Computed values

According to mBEEF, Ca substituting for Sn in Cu3Sn in P63/mmc (1 in 6) has a density of states within about 0.4 eV of the Fermi energy of 0.281 states/eV per atom.
According to DFT-PBEsol, GaAl4As3Sb2 in I-4m2 has an E_f of -0.25 eV/atom.
According to vdW-DF2, Mo3Se4Te2 in Cm has an E_f of -0.40 eV/atom.
At the DFT-HSE06 level, monoclinic Al6As5BeP2 in C2, no. 5 (two solute atoms near each other) (remark: doubtful: it includes the strain energy of another functional's geometry) shows an E(pair) − E(isolated defects) of 0.028 eV.
At the DFT-HSE06 level, Ga substituting for Ge in spinel GeCu2O4 in I41/amd (1 in 4) (remark: doubtful: the run may have ended in a false, metastable or unconverged electronic or spin state) shows a computed occupied-unoccupied gap of 0.000 eV, a net magnetic moment of the simulation cell (spin only) of 0.000 Bohr magnetons and a largest on-site spin moment of 0.714 Bohr magnetons.
At the DFT-r2SCAN level, tetragonal intermetallic Ti4CuGa5 in P4/m, no. 83 shows an E_f of -0.46 eV/atom.
According to r2SCAN+SOC, the (001) surface of tetragonal lanthanum ruthenium telluride La5RuTe4 in I4/m, no. 87 (thickness t = 12.8 Å) has a work function φ of 3.20 eV.
At the mTASK level, orthorhombic Ca3MgO3S in Amm2, no. 38 shows a computed band gap of 5.05 eV.
At the DFT-HSE06 level, a Li substitutional on Pd (5-fold site) in orthorhombic LaPPd2Sb in Cmme, no. 67 (1-in-12 replacement) shows a substitution energy of 0.87 eV.
At the DFT (LDA) level, the (10-11) surface of Ta6Ni7 in R-3m (12.3 Å film) shows a density of states within about 0.2 eV of the Fermi energy of 1.050 states/eV per atom.
At the DFT-PBEsol level, tetragonal intermetallic Hf2TaNi in P4/mmm, no. 123 shows an elastic-constant Debye temperature TD of 236.0 K.
At the DFT (LDA) level, the (110) surface of tetragonal CrGeO4 in I41md, no. 109 (thickness t = 8.8 Å) (remark: doubtful: it includes the strain energy of another functional's geometry) shows a surface energy per unit area of 1.51 J m⁻².
At the r2SCAN+D3(BJ)-ATM level, the (10-10) surface of hexagonal intermetallic ScAuIn in P63/mmc, no. 194 (thickness t = 16.5 Å) (remark: doubtful: it includes the strain energy of another functional's geometry) shows a surface energy per unit area of 1.51 J m⁻².
At the DFT-PBEsol level, a Ga substitutional on Al in trigonal titanium aluminum nitride Ti6Al2N in P-3m1, no. 164 (1-in-6 replacement) shows a substitution energy of -0.29 eV.
At the DFT-PBEsol level, a neutral V-on-Pd antisite in Ti3VPdSi3 in Pm (32-atom cell) shows a density of states within about 0.4 eV of the Fermi energy of 0.812 states/eV per atom.
According to HSE03, the (100) surface of tetragonal lutetium copper arsenide LuCuAs2 in P4/nmm, no. 129 (thickness t = 3.8 Å) (remark: doubtful) has a CBM depth below vacuum of 4.36 eV.
At the DFT-r2SCAN level, the (101) surface of Ir2PdGa3 in P4/mmm (11.2 Å film) shows an average nearest-neighbor distance of 2.544 Å, a vertical distance between the film's topmost and bottommost nuclei of 10.00 Å and a closest atom–atom distance of 2.460 Å.
According to DFT-PBEsol, the (001) surface of tetragonal vanadium monoxide in P4/nmm, no. 129 (thickness t = 8.9 Å) has a surface energy per unit area of 0.43 J m⁻².
At the OFR2 level, a neutral vacant Mo site (next to 4 Se and 2 Te) in orthorhombic MoSe3TaTe in Pmm2, no. 25 (24-atom simulation cell, with respect to the elemental phases) (remark: doubtful: it includes the strain energy of another functional's geometry) shows a formation energy of 2.67 eV.
At the vdW-DF-cx level, a Bi substitutional on Se in cubic Cu3SbSe4 in P-43m, no. 215 (1-in-16 replacement) shows a density of states within about 0.4 eV of the Fermi energy of 0.442 states/eV per atom.
According to DFT-HSE06, monoclinic AsF4K in C2, no. 5 has a median optical transition energy E_med of 12.57 eV.
According to PBEsol+SOC, a neutral Mg-on-In antisite in Mg3In in P63/mmc (24-atom cell, In-rich) (remark: doubtful: it includes the strain energy of another functional's geometry) has a formation energy of 0.61 eV.
According to DFT-HSE06, an As substitutional on N (site 3 of 4) in trigonal Al3Ga3N4P2 in P3m1, no. 156 (1-in-12 replacement) has a density of states within about 0.4 eV of the Fermi energy of 0.019 states/eV per atom.
At the SevenNet-0 (machine-learned potential) level, tetragonal calcium bismuth oxide Ca5Bi2O2 in P4/mmm, no. 123 shows a bulk modulus K of 49 GPa.
According to PET-OMAD-S (machine-learned potential), tetragonal lanthanum rhodium palladium phosphide LaRhPdP2 in P4/nmm, no. 129 has an elastic modulus C44 of 59.63 GPa, a VRH Poisson's ratio of 0.337, a longitudinal sound velocity vl (polycrystalline) of 5.140 km/s, an isotropic aggregate VS of 2.551 km/s and an elastic-constant Debye temperature TD of 331.3 K.
At the r2SCAN+SOC level, triclinic C2N5Nb6W in P1, no. 1 shows a density of states within about 0.4 eV of the Fermi energy of 0.298 states/eV per atom.
At the rev-vdW-DF2 level, a neutral Se vacancy (next to 3 In and 1 Sn) in MgSnIn4Se8 in R3m (28-atom cell, from the pure elements) (remark: doubtful: it includes the strain energy of another functional's geometry) shows a formation energy of 0.47 eV.
According to DFT-r2SCAN, the (001) surface of orthorhombic ClO3PbV in Pnma, no. 62 (thickness t = 3.6 Å) has a surface energy per unit area of 0.30 J m⁻².
At the vdW-DF-C09 level, the (100) surface of monoclinic intermetallic Y4CoAg in C2/c, no. 15 (thickness t = 4.1 Å) shows a work function φ of 2.08 eV.
At the DFT-HSE06 level, a N substitutional on O (site 3 of 4) in monoclinic magnesium zinc oxide Mg3Zn4O7 in C2, no. 5 (1-in-14 replacement) (remark: doubtful: it includes the strain energy of another functional's geometry) shows a substitution energy of 5.49 eV.
According to DFT-r2SCAN, Rh2NiInB in P4/mmm has an elastic modulus C44 of 64.95 GPa, a VRH Poisson's ratio of 0.310, a longitudinal sound velocity vl (polycrystalline) of 5.723 km/s, an isotropic aggregate VS of 3.003 km/s and an elastic-constant Debye temperature TD of 424.0 K.
According to DFT-HSE06, a neutral Ca-on-Mg antisite (site 2 of 3) in CaMg5Se6 in C2/m (36-atom cell, from the pure elements) (remark: doubtful: it includes the strain energy of another functional's geometry) has a formation energy of -1.47 eV.